| Compound | System | Theory | Remark | Result |
|---|---|---|---|---|
| a-InGaZnO4 at a low density of 5.53 g/cm³ | O atom (bonded to 1 In, 1 Ga and 2 Zn; 3.21 Å from the defect) at an O vacancy with one H 4.3 Å away (charge +1; as H on metal; the missing O was bonded to 3 Ga and 1 Zn; the metals nearest to the vacant site are Ga at 2.1 Å, Zn at 2.2 Å, Ga at 2.4 Å, Ga at 2.5 Å and Ga at 3.1 Å) | r2SCAN | such values missed their lab check; a learned potential made the glass; the structure isn't a minimum in HSE06 | ¹⁷O quadrupole coupling C_Q (eQV_zz/h) 2.03 MHz; asymmetry ηQ of the quadrupole coupling tensor 0.34 |
| Nb_3 cluster on Ru(0001) fully covered with H occupying the fcc hollow sites | lowest-energy geometry found, no chemical reaction with the support | r2SCAN+rVV10 | this method missed its lab check; rests on an intact structure that is metastable against reacting with the surface | Eb = [n E_adatom/slab − E_cluster/slab − (n − 1) E_slab]/n -0.04 eV; binding energy of one atom to the rest of the adsorbed cluster, relative to an isolated adatom (positive if bound) 0.34 eV; E_form per atom (vs. bulk metal) 1.58 eV; E_bind per atom, free-atom reference (positive = stable) 5.18 eV |